Calculated properties

- GaRbP (010) surface (C2/m), 7.9 Å film: SevenNet-l3i5 (machine-learned potential) γ<sub>surf</sub> 0.23 J m⁻²
- Co4Zn (I4/m), (110) surface, 3.9 Å film: HSE06 (remark: doubtful: it includes the strain energy of another functional's geometry) γ<sub>surf</sub> 2.04 J m⁻²
- Nb8Ru (I4/mmm), (101) surface, 12.3 Å film: r2SCAN+SOC (remark: doubtful: it includes the strain energy of another functional's geometry) γ<sub>surf</sub> 2.63 J m⁻²
- Nb<sub>5</sub>HfC<sub>4</sub> (100) surface (C2/m), 19.9 Å film: mBEEF (remark: doubtful: it includes the strain energy of another functional's geometry) γ<sub>surf</sub> 2.12 J m⁻²
- PrLi<sub>3</sub>Sb<sub>2</sub> (10-10) surface (P-3m1), 3.9 Å film: PBEsol+U+SOC (remark: doubtful: it includes the strain energy of another functional's geometry) γ<sub>surf</sub> 0.96 J m⁻²
- Cd<sub>2</sub>MgTe<sub>3</sub> (110) surface (Cmc2<sub>1</sub>), 9.0 Å film: GAM (remark: doubtful: it includes the strain energy of another functional's geometry) γ<sub>surf</sub> 0.20 J m⁻²
- SnTe5 (P2/m), (100) surface, 16.4 Å film: r2SCAN γ<sub>surf</sub> 0.26 J m⁻²
- GaIrRuCr (110) surface (F-43m), 6.3 Å film: LDA (remark: not the ground state; doubtful: it includes the strain energy of another functional's geometry) γ<sub>surf</sub> 2.69 J m⁻²
- RhCaP (110) surface (I4<sub>1</sub>md), 10.2 Å film: LDA (remark: doubtful: it includes the strain energy of another functional's geometry) γ<sub>surf</sub> 1.38 J m⁻²
- BiSnCs (10-10) surface (P6<sub>3</sub>mc), 7.9 Å film: PBEsol γ<sub>surf</sub> 0.41 J m⁻²
- FeTiSi (010) surface (Pnma), 5.8 Å film: PBEsol γ<sub>surf</sub> 2.93 J m⁻²
- erbium disilicate (110) surface (C2/m), 5.3 Å film: PBEsol γ<sub>surf</sub> 1.09 J m⁻²
- Ni<sub>4</sub>PtFe<sub>2</sub> (010) surface (Cm), 3.9 Å film: r2SCAN+rVV10 (remark: doubtful: it includes the strain energy of another functional's geometry) γ<sub>surf</sub> 2.59 J m⁻²
- CaAg3In (I4mm), (100) surface, 4.1 Å film: r2SCAN γ<sub>surf</sub> 0.78 J m⁻²
- YZrB4 (P6/mmm), (11-20) surface, 8.0 Å film: HSEsol (remark: doubtful: it includes the strain energy of another functional's geometry) γ<sub>surf</sub> 3.25 J m⁻²
- Pt<sub>8</sub>Cr<sub>2</sub>V (001) surface (Immm), 5.8 Å film: r2SCAN+rVV10 (remark: doubtful: it includes the strain energy of another functional's geometry) γ<sub>surf</sub> 2.37 J m⁻²